Simulation summary

- BaOsTeO6 (P312), 189Os Mössbauer spectrum: r2SCAN meta-GGA quadrupole coupling (Os) -16.13 mm/s, field gradient Vzz (Os) -22.7 ×10²¹ V/m², field gradient's asymmetry (Os) 0.00
- Cu3Ir3S8 (R-3m), Mössbauer signal from 193Ir nuclei: r2SCAN meta-GGA quadrupole splitting (Ir) -2.08 mm/s, field gradient Vzz (Ir) -13.4 ×10²¹ V/m², field gradient's asymmetry (Ir) 0.19
- Sr2P7Br (P2_13): r2SCAN meta-GGA rms displacement along one axis at 0 K (Sr) 0.055 Å, rms displacement along one axis at 0 K (P) 0.054 Å, rms displacement along one axis at 0 K (Br) 0.064 Å
- Ca2Fe2O5 (Pbam): r2SCAN+SOC orbital moments (spins along c, Fe) 0.017 μB, orbital moments (spins along a, Fe) 0.018 μB
- (NO2)OsF6 (Cmmm): r2SCAN+rVV10 quadrupole coupling size (N) 0.374 MHz, highest NQR line (N) 0.331 MHz
- FrCl4 (P1): r2SCAN+rVV10 shifted to the HSE06 gap Abbe number 5.6
- CePtH (Cmcm): r2SCAN meta-GGA field gradient Vzz (Pt) 30.3 ×10²¹ V/m², field gradient's asymmetry (Pt) 0.32, field gradient's asymmetry (H) 0.26
- ordered Ta0.25Nb0.75Ir (Pmma): r2SCAN meta-GGA field gradient's asymmetry (Ta) 0.71
- BaSrMn2O5 (P4/mmm): r2SCAN meta-GGA slowest magnon speed 14 km/s
- Fe7Zn (I4/mmm): r2SCAN+SOC orbital moments (spins along c, Zn) -0.002 μB, orbital moments (spins along a, Zn) -0.002 μB
- La2IrAuGa (P21/m), 193Ir Mössbauer spectrum: r2SCAN meta-GGA quadrupole splitting (Ir) -5.39 mm/s, field gradient Vzz (Ir) -30.7 ×10²¹ V/m², field gradient's asymmetry (Ir) 0.95
- Sr6Sn2N (Fm-3m): r2SCAN meta-GGA net moment 0.00 μB/atom
- Ag2HgSnTe2S2 (C2): r2SCAN+rVV10 field gradient Vzz (Hg) 13.2 ×10²¹ V/m², field gradient's asymmetry (Hg) 0.83, quadrupole coupling size (Hg) 124 MHz, highest NQR line (Hg) 68.5 MHz
- Ba2Ca2P2S (I4/mmm), hole transport: HSE06+SOC highest power factor over relaxation time (900 K) 36 ×10¹⁰ W/(m K² s)
- Ti2CoIr2AgAl2 (P-4m2): r2SCAN+SOC magnetic anisotropy constant -0.91 MJ/m³, magnetic anisotropy energy -0.66 meV per magnetic atom
- Ba3Sr2Pt (Immm): r2SCAN meta-GGA volume 53.5 Å³/atom
- BaAu2Br8 (I422), Mössbauer signal from 197Au nuclei: r2SCAN+rVV10 quadrupole splitting (Au) -0.12 mm/s, field gradient Vzz (Au) -0.98 ×10²¹ V/m², field gradient's asymmetry (Au) 0.82
- Ni5Ir2GaSi2 (P4/mbm), Mössbauer signal from 193Ir nuclei: r2SCAN meta-GGA quadrupole splitting (Ir) -1.94 mm/s, field gradient Vzz (Ir) -11.2 ×10²¹ V/m², field gradient's asymmetry (Ir) 0.89
- GaCr3VTe8 (R3m): r2SCAN+SOC orbital moments (spins along c, Cr) 0.018 μB, orbital moments (spins along a, Cr) 0.017 μB
- RuAuSb6 (C2/m): r2SCAN+rVV10 quadrupole coupling size (Au) 17.0 MHz, highest NQR line (Au) 8.98 MHz
- CaIrZnSn (Cmc21): r2SCAN meta-GGA quadrupole coupling size (Ir) 295 MHz, highest NQR line (Ir) 149 MHz
- Rb2RhTe3O12 (R-3m): r2SCAN shifted to the HSE06 gap direct absorption at 589 nm 7.5 per μm
- CrNi6Zn (P4/mmm): r2SCAN meta-GGA Curie temperature 401 K
- BiCrWO6 (P4_2nm): r2SCAN+SOC magnetic anisotropy constant 0.063 MJ/m³, magnetic anisotropy energy 0.044 meV per magnetic atom
- Fe4Rh3Pt (Pmma): r2SCAN+SOC magnetic anisotropy constant 0.55 MJ/m³, magnetic anisotropy energy 0.094 meV per magnetic atom, magnetic anisotropy field 0.78 T, magnetic hardness parameter 0.46, bound on the energy product 629 kJ/m³
- SrMnF4 (Cmcm): r2SCAN+SOC orbital moments (spins along c, Mn) 0.002 μB, orbital moments (spins along [−0.58 1 0], Mn) 0.002 μB
- Ca2IrPt3Ge4 (P-4m2), Mössbauer signal from 193Ir nuclei: r2SCAN meta-GGA quadrupole splitting (Ir) -0.26 mm/s, field gradient Vzz (Ir) -1.69 ×10²¹ V/m², field gradient's asymmetry (Ir) 0.00
- amorphous Ba0.8La0.2O1.1 on GaN: r2SCAN meta-GGA (remark: a learned potential made the glass) insulator density 5.394 g/cm³, insulator's optical permittivity 3.766
- SrYOsO6 (P-31c): r2SCAN meta-GGA spin wave stiffness 520 meV Å², exchange stiffness 1.5 pJ/m
- Ca3IrSn3 (C2/m): r2SCAN meta-GGA field gradient Vzz (Ir) 15.3 ×10²¹ V/m², field gradient's asymmetry (Ir) 0.54, quadrupole coupling size (Ir) 301 MHz, highest NQR line (Ir) 158 MHz
- AgH3C5O3S (P-1), at 300 K: r2SCAN meta-GGA four phonon percent of heat carrying phonons scattering 20, tunnelling percent of conductivity 21
- IrGa2 (Cmcm): r2SCAN+SOC (remark: The undoped crystal's own electrons and holes change the coefficient by 10 μV/K or more up to 10²¹ per cm³ at 300 K, up to 10²¹ at 600 K and up to 10²¹ at 900 K, and the second set's often at heavier doping and lower temperature too. Those values hang on the overlap, and on giving electrons and holes the same relaxation time. HSE06 gives these bands no gap) undoped Seebeck coefficient (c, 300 K) 0 μV/K, undoped Seebeck coefficient (c, 600 K) 0 μV/K